Calculated properties

AM05 gives TiAgAl₂ (space group Fm3̄m, #225) a DOS near E_F (about ±0.2 eV) of 0.884 states/eV per atom, an average Fermi velocity of 2.837 10⁵ m/s and a largest local spin magnetic moment μ_spin of 0.000 Bohr magnetons.

RPBE gives linzhiite (iron disilicide) a DOS near E_F (about ±0.2 eV) of 0.389 states/eV per atom and an average Fermi velocity of 2.293 10⁵ m/s.

LDA gives Pd₃AgAuIn (space group P3m1, #156) a DOS near E_F (about ±0.2 eV) of 0.349 states/eV per atom.

r2SCAN predicts that Hf3ZrC3N (space group Pmmm) has a DOS near E_F (about ±0.2 eV) of 0.162 states/eV per atom.

r2SCAN+D3(BJ) predicts that AgSb₂Au (space group Cmmm, #65) (at 4.5 GPa) has a DOS near E_F (about ±0.2 eV) of 0.359 states/eV per atom and an average Fermi velocity of 13.00 10⁵ m/s.

revPBE gives a sheet of NiSBr a DOS near E_F (about ±0.2 eV) of 0.681 states/eV per atom.

PBEsol gives Pt₄GeSi (space group C2/m, #12) (at 6 GPa) a DOS near E_F (about ±0.2 eV) of 0.247 states/eV per atom.

BLYP predicts that FeCo3 (space group Cmmm) (+0.75% uniaxial strain along [001]) has a DOS near E_F (about ±0.2 eV) of 1.072 states/eV per atom, an average Fermi velocity of 2.916 10⁵ m/s, a spin polarization near the Fermi level of -71.62 %, a largest local spin magnetic moment μ_spin of 2.558 Bohr magnetons, a strain-induced change in total energy of 0.355 meV/atom and a uniaxial tensile stress (negative in compression) of 1.293 GPa.